the gas-phase formation of WOClF3 and SiCl3F from WOF4 and SiCl4 via ligand exchange was studied in ωB97X-D3(BJ), where its W-Cl distance (new bond in the first product) equals 2.27 Å, its W-Cl Mayer bond order (new bond in the first product) equals 1.13, its Hirshfeld charge on the W in the first product equals 0.92 e, its Si-F distance (new bond in the second product) equals 1.58 Å, its Si-F Mayer bond order (new bond in the second product) equals 1.18 and its Hirshfeld charge on the Si in the second product equals 0.42 e.
Within ωB97M-V/SMD//B3LYP-D4, the aqueous-phase intermediate of the oxidation of Ge(OH)3-SiH3, a SiGe cluster model, at its Ge-Si bond by H2SO5 (3 further explicit waters, etchant at 1 mol/L, its parts already together, multistep oxidation; at this point: with the bond broken and nothing in its place) is found to have an intrinsic atomic orbital charge on the central Ge of 0.92 e and an intrinsic atomic orbital charge on the leaving Si of 1.00 e.
An O atom (neighbours Ga at 1.83 Å (which has 4 O), Ga at 1.87 Å (5 O), Zn at 2.07 Å (5 O)) in amorphous Ga-Zn-O with Ga:Zn = 5:1 (defect-free, quenched sample 2, 1 eV broadening, energy scale calibrated to ZnO's measured peak) was studied in r2SCAN with half a core hole (remark: such values missed their lab check; a learned potential made the glass), where its onset of the O K-edge absorption (where the cross-section reaches 0.25 Mb) equals 532.93 eV, its centroid of the O K-edge absorption (over 528 to 548 eV) equals 539.05 eV, its peak energy of the O K-edge absorption (1st of 2 peaks) equals 535.1 eV and its peak energy of the O K-edge absorption (2nd of 2 peaks) equals 537.5 eV.
the reaction Ru(chd)(CO)3* → Ru(chd)(CO)2* + CO* on Ru(10-15) precovered with 5.9 O per nm² (1.69 nm² cell, chd: 1,3-cyclohexadiene) was studied in r2SCAN+rVV10//rev-vdW-DF2 (remark: the same calculation in rev-vdW-DF2 missed its lab check on clean surfaces' barriers; a ligand is bound by another atom than usual; the layer rearranges into a higher form than its reference, and a lower one may exist; an adsorbed state may be short-lived; the search may have missed a lower arrangement of the layer), where its activation barrier from the adsorbed reactant equals 0.09 eV.
Within PBEsol on rescaled r2SCAN geometries, cleavage on the (110) plane of ceric oxide (Fm-3m) (fluorite-type structure, cut between atomic planes 1.92 Å apart, with Ce and O outermost on both sides) (remark: not checked against measurements) is found to have a rigid work of separation (both faces together, unrelaxed) of 2.81 J/m² and a peak traction (in rigid separation, estimated at r2SCAN's peak opening) of 20.2 GPa.
Within rev-vdW-DF2, an ordered monolayer of the phosphonic acid C12H24F3O3P (R-PO(OH)2 → RPO3H* + ½ H2, R = 12,12,12-trifluorododecyl) on clean Au(111) (3.92 molecules per nm², 2 per cell) (remark: not checked against measurements; without the herringbone reconstruction) is found to have a reaction energy per molecule (from the uncoated surface and the gas, negative if favourable) of -1.37 eV, a reaction energy per area (from the uncoated surface and the gas, negative if favourable) of -5.4 eV/nm² and a work function of the uncoated surface of 5.49 eV.
Within DD-RSH-CAM, interstitial Ar in HfZrO4 (Cmmm) (remark: the guest may have taken a host atom's site; this charge state isn't settled) is found to have a distance from the Ar atom to its nearest neighbour, Hf (charge +2) of 2.52 Å.
A surface O atom (bonded to 3 Hf, and to In of the adsorbate; 1.4 Å below the adsorbate-free surface's top heavy atom) beside intact adsorbed InCl3 on hydroxylated m-HfO2(-111) with terminal and bridging OH coverages of 2.3 and 2.3 nm⁻² (coverage 0.76 per nm²) was studied in r2SCAN on r2SCAN+rVV10 geometries, where its Bader charge of O (ground state) equals -1.32 e and its Bader charge of O (with the core hole, counting its charge) equals -0.82 e.
Within ωB97M-V/SMD//B3LYP-D4 with no outer waters, Co(H2PO4)2(H2O)4⁺ (aq) (octahedral, singlet, ligand bound by 2 phosphoryl O, protonated at phosphoryl O ×4; ligand, in any protonation state: phosphate) is found to have a Wiberg bond order from Co to the ligand's phosphoryl O of 0.41, a lowest Wiberg bond order from Co to water of 0.32 and a highest Wiberg bond order from Co to water of 0.37.
Within LAK on r2SCAN geometries, an O atom (bonded to 2 In and 2 Zn; 3.79 Å from the defect) at an O vacancy holding two H (charge +2; as one H on metal and a hydroxyl; the missing O was bonded to 3 In and 1 Zn; nearest metals In at 2.0 Å, Zn at 2.3 Å, In at 2.4 Å, In at 2.8 Å and Zn at 2.8 Å) in amorphous 2:1:3 indium-gallium-zinc oxide (remark: such values missed their lab check; a learned potential made the glass) is found to have a quadrupole coupling C_Q of ¹⁷O of 3.11 MHz.
a V_N+H defect near the interface of a pseudomorphic Al0.25Ga0.75N film on GaN(0001) (1.0 Å into the Al0.25Ga0.75N from interface 1, the Ga face, (0001), of GaN against Al0.25Ga0.75N) was studied in HISS (remark: one site in one model; shallow levels aren't counted; the passivant doesn't stay bonded at the defect; its depth differs with its charge), where its stable charge with the Fermi level at the VBM of GaN equals 4 e and its stable charge with the Fermi level at the CBM of GaN equals 0.00 e.
Within r2SCAN+rVV10, the band of the umbrella of CH3 bonded to C (mixed with the wag of CH2 bonded to C and N; 4 modes per cell) at the reacting site after the step Hf(NEtMe)4 → Hf(NEtMe)3* + NEtMe* on p(2×2) buckled-dimer reconstruction of clean Ge(100) (1.3 nm² cell) (remark: the product may have lower forms) is found to have a share of the named motion in the band of 69 %.
A Mg substitutional on Si in beta-carborundum (3C polytype, charge 0, spin 1, about C3v symmetry, nucleus: C with 4 Si at 1.88 to 1.89 Å, 2.92 Å from the atom with the most spin, mean of 6 alike) was studied in PBEsol on HSE06 geometries, where its isotropic ¹³C hyperfine coupling a equals 3.81 MHz, its axial ¹³C hyperfine coupling b (A∥ = a + 2b) equals 2.72 MHz and its net spin on the atom (in its Voronoi cell) equals 0.050 electrons.
A Ga atom (bonded to 4 O; 3.40 Å from the defect) at interstitial H (charge -1; as H on metal; nearest metals Zn at 1.6 Å, Zn at 1.7 Å, Zn at 2.9 Å, Zn at 3.1 Å and Zn at 3.2 Å) in amorphous 1:3:6 indium-gallium-zinc oxide was studied in r²SCAN (remark: such values missed their lab check; a learned potential made the glass; usually not the lowest form at this charge; includes a lasting rearrangement of the glass), where its quadrupole coupling C_Q of ⁷¹Ga equals 15.8 MHz and its field-gradient asymmetry η equals 0.33.
the reaction Ni(acac)2(g) + 1/2 Si2Cl6(g) + 9/2 H2(g) → NiSi(s) + 2 CH2CHCHCCH2(g) + 3 HCl(g) + 4 H2O(g) (acac: acetylacetonate) was studied in ωB97M(2) with measured sublimation enthalpies and rev-vdW-DF2's formation energy of the solid (remark: the same calculation in ωB97M-V missed its lab check), where its reaction enthalpy at 298 K equals 4.66 eV.
Within r2SCAN+rVV10, rutile TiO2 with 1 B for Ti and 1 interstitial H in 16 formula units (lowest arrangement found, stress-free, space group P1, the ideal rutile cell's axes a ≤ b) (remark: not checked against measurements; the rutile cell can't hold a distortion that may lower it; the cell is polar, so this may be a frozen ferroelectric's response; undoped rutile TiO2 comes out much too soft; includes local shifts around the defects) is found to have an ionic polarization from formal charges of 19.8 μC/cm².
Sb_Ti in TiSi(210) (Si/Ti-terminated, site depth 0.4 Å) (axes b < c < a, Sb relaxes off the site) was studied in rev-vdW-DF2, where its height of Sb above the clean surface's top atoms equals 1.25 Å, its displacement of Sb from the lattice site equals 2.13 Å, its distance from Sb to the nearest Si equals 2.63 Å, its distance from Sb to the nearest Ti equals 2.80 Å, its Bader charge of Sb equals -0.09 e and its largest displacement of a host atom equals 0.24 Å.
Within HSE06 on r2SCAN+rVV10 geometries, a CuInP2Se6 monolayer isostructural with monolayer CuInP2S6 (at -1% biaxial strain, relaxed from a polar start, dipole pointing up) (remark: not checked against measurements) is found to have a theoretical band gap of 2.10 eV.
A C atom (in C12H33HfN4; bonded to 3 H and C; one of 4 alike) of reacted Hf(NEtMe)4 (turned into C12H33HfN4 (with H from the slab, on Ga and O)) on OH-terminated amorphous InGaZnO4 (6.9 OH nm⁻²) (coverage 0.43 per nm²) was studied in HSE06 ΔSCF on r2SCAN+rVV10 geometries (remark: not checked against measurements; one small patch, and a learned potential made the glass; the surface is metastable, as it has a lower form; other products may be lower), where its core-level C 1s binding-energy shift (relative to C bonded to 3 H and C in gaseous Hf(NEtMe)4) equals -0.40 eV.
A Zn atom (neighbours O at 1.92, 1.98 and 2.03 Å; nearest metal Ga at 2.62 Å; 2.28 Å from the defect) at an O vacancy holding one H (charge 0; as H on metal; the missing O was bonded to 1 In, 1 Ga and 1 Zn; nearest metals Zn at 2.3 Å, Ga at 2.4 Å, In at 2.6 Å, Ga at 2.9 Å and Zn at 3.1 Å) in amorphous 1:4:1 indium-gallium-zinc oxide was studied in LAK on r2SCAN geometries (remark: not checked against measurements; a learned potential made the glass; the isotropic part lacks core polarization; this form is never the stable one in HSE06), where its isotropic ⁶⁷Zn hyperfine coupling equals 198 MHz, its principal ⁶⁷Zn hyperfine value (smallest in size) equals 187 MHz, its principal ⁶⁷Zn hyperfine value (middle in size) equals 190 MHz and its principal ⁶⁷Zn hyperfine value (largest in size) equals 218 MHz.
An O atom (bonded to 2 Ga and 1 Zn; to 2 Ga without the defect; 3.82 Å from the defect) at an O vacancy holding one H (charge -1; as H on metal; the missing O was bonded to 2 Ga and 1 Zn; nearest metals Ga at 1.8 Å, Ga at 1.8 Å, Zn at 2.4 Å, Zn at 3.0 Å and Zn at 3.3 Å) in amorphous Ga-Zn-O with Ga:Zn = 1:1 was studied in r²SCAN (remark: such values missed their lab check; a learned potential made the glass; metals trap two of the electrons), where its quadrupole coupling C_Q of ¹⁷O equals 5.28 MHz and its field-gradient asymmetry η equals 0.77.
Within r2SCAN on HSE06 geometries, the complex formed by a F substitutional on O and a Ti substitutional on Mg in rock salt magnesium monoxide (charge 0, spin 3/2, about Cs symmetry, nucleus: F with 3 Mg at 2.00 to 2.04 Å and 1 Ti at 2.28 Å, part of the defect, 2.28 Å from the atom with the most spin) is found to have a net spin on the atom (in its Voronoi cell) of 0.116 electrons.
Cl migration by the interstitial mechanism in V (Im-3m) (under 1 bar each of HCl and H2, as if the solution stayed dilute and no compound formed) was studied in RPBE + harmonic transition-state theory on rescaled r2SCAN geometries and vibrations (remark: not checked against measurements; run without spin, though r2SCAN would give the crystal moments), where its log10 of the permeability in atoms/(m s) (100 °C) equals -24.0, its log10 of the permeability in atoms/(m s) (400 °C) equals -5.7 and its log10 of the permeability in atoms/(m s) (800 °C) equals 2.8.
Within rev-vdW-DF2//r2SCAN+rVV10, the reaction I(g) → I(surface) on I-covered TiN(100) at a coverage of 5.6 I atoms/nm², starting from the clean surface (0.71 nm² cell) (remark: not checked against measurements) is found to have a mean reaction energy (from zero up to this coverage) of -2.69 eV.
Within r2SCAN on r2SCAN+rVV10 geometries, the reaction Si-F + H2S → Si-SH + HF of one molecule with one Si-F bond in F-doped silicon oxide (SiOF) with 7 at.% F (amorphous Si36F8O68 model) (at one 1.58 Å bond picked for a low transition state and for a low product, with the attacked Si bonded to 1 F and 3 O, and the leaving F to 1 Si) (remark: barely checked against measurements; the glass is a bond-switching model; probably about 0.2 eV too low, to judge by coupled cluster on molecules) is found to have a transition-state energy (relative to the free gas and the empty glass) of 1.75 eV and an activation barrier (from the molecule's lowest state beside the bond) of 1.90 eV.
The complex formed by an Al substitutional on Ga and a Ca substitutional on Ga in wurtzite gallium mononitride (charge +1, spin 1, about C1 symmetry, nucleus: Ga with 4 N at 1.93 to 1.96 Å, 1.96 Å from the atom with the most spin) was studied in r2SCAN on HSE06 geometries, where its quadrupole coupling eQVzz/h of ⁶⁹Ga equals 17.8 MHz and its net spin on the atom (in its Voronoi cell) equals -0.008 electrons.
an extra Ag atom in amorphous Al3O3N (mean over cells' lowest sites) was studied in HSE06 on r2SCAN geometries (remark: not checked against measurements; a learned potential made the glass), where its transition level above valence band (+1/-1) equals 3.58 eV.
Within DD-r2SCAN, a P substitutional on O in monoclinic gallium sesquioxide (on the O site with 4 Ga neighbours at a mean 2.01 Å, and after taking an electron on the O site with 3 Ga neighbours at a mean 1.87 Å, net spin 0 μB at charge +7 and 1 μB at charge +6) (remark: it has rearranged away from the named sites; the same atoms are lower as another defect; one charge is never the lowest (negative U); an unsure charge correction; such values missed their lab check) is found to have a relaxation energy (charge +7, from the geometry of charge +6) of 2.60 eV.
Within r2SCAN+rVV10//rev-vdW-DF2, the reaction cyclo[CH2CH2CH2CHCHCH]* → chd* + H* on Mo/Si-terminated tetragonal MoSi2(110) (chd: 1,3-cyclohexadiene) (remark: not checked against measurements) is found to have a reaction energy (each species adsorbed separately) of -0.05 eV.
An ordered monolayer of the carboxylic acid C7HF5O2 (R-COOH → RCOO* + ½ H2, R = pentafluorophenyl) on bare W(110) was studied in rev-vdW-DF2 (remark: not checked against measurements; a small difference, which magnifies errors; at one density or more, a carboxylate has bent over, and binds through its carbon too), where its reaction energy per added molecule (on going from 2.83 to 3.54 per nm², negative if favourable) equals -3.0 eV and its reaction energy per added molecule (on going from 3.54 to 4.04 per nm², negative if favourable) equals -2.7 eV.
the gas-phase reaction of MoOCl3 with (CH3)2NNH2 giving MoO(CH3N(CH3)NH)Cl2 and HCl was studied in ωB97X-D3(BJ), where its Mo-N distance (new bond in the first product) equals 2.00 Å, its Mo-N Mayer bond order (new bond in the first product) equals 1.42, its Hirshfeld charge on the Mo in the first product equals 0.70 e, its H-Cl distance (new bond in the second product) equals 1.28 Å and its H-Cl Mayer bond order (new bond in the second product) equals 0.99.
Within PBE0-D3(BJ)//ωB97X-D3(BJ), the gas-phase reaction Hf(CH3O)(MeCp)2(CH3) + B(OH)(OSiH3)2 → Hf(OB(OSiH3)2)(CH3O)(MeCp)2 + CH4 (second reactant: a molecular model of boron's hydroxyl; surface modeled: silica) (remark: not checked against measurements; another of the model's groups binds in the highest saddle, which may lie too low) is found to have an activation enthalpy at 298 K (from separated reactants, singlet path) of 9.5 kJ/mol.